We ran optB88-vdW on Bi₃Zn₄Ba₂P (C222, #21) (-1.5% biaxial strain parallel to (001)) (remark: doubtful) and found that its density of states within about 0.2 eV of the Fermi level is 0.255 states/eV per atom.
We ran r2SCAN-L on C15 NbCo2 (Fd-3m) (+2% uniaxial strain along [111]) and found that its density of states within about 0.2 eV of the Fermi level is 1.617 states/eV per atom, its energy relative to the unstrained cell is 4.792 meV/atom and its uniaxial stress, positive in tension is 6.394 GPa.
We ran HSEsol on Al₄N₃As (Pmm2, #25) and found that its density of states within about 0.2 eV of the Fermi level is 0.086 states/eV per atom.
We ran DFT (PBEsol) on Cu2Si (Immm) and found that its density of states within about 0.2 eV of the Fermi level is 0.267 states/eV per atom, its mean Fermi velocity is 8.417 10⁵ m/s, its shear modulus (Hill average) is 50.45 GPa, its Young's modulus (Hill average) is 136.3 GPa, its Poisson's ratio (Hill average) is 0.351 and its longitudinal speed of sound in a polycrystal is 5.517 km/s.